Calculated properties

HSE06 predicts that the Zr–Zr complex (ZrSi–ZrSi) in alpha-quartz SiO2 [P3_221] (net spin 0 μB at charge 0 and 1 μB at charge -1, in a metastable form at charge -1) (remark: the same atoms are lower as another defect; the pair isn't bound at some charges; one vibration describes it poorly; from an extrapolated curve; such values missed their lab check) has a Huang-Rhys parameter for charge state -1, from the relaxed geometry of charge state 0 of 45.